Computed values

anisotropic Eliashberg theory in PBEsol predicts that SrPt3In2 intermetallic in P6mm has an anisotropic Eliashberg Tc of 0.0 K.

anisotropic Eliashberg theory in PBEsol predicts that Y4MgAg3 intermetallic in Im-3m has an anisotropic Eliashberg Tc of 0.3 K.

anisotropic Eliashberg theory in PBEsol predicts that NaBa2O in Cmme has an anisotropic Eliashberg Tc of 0.0 K.

anisotropic Eliashberg theory in PBEsol predicts that Ti2B2N in R-3m has an anisotropic Eliashberg Tc of 6.9 K.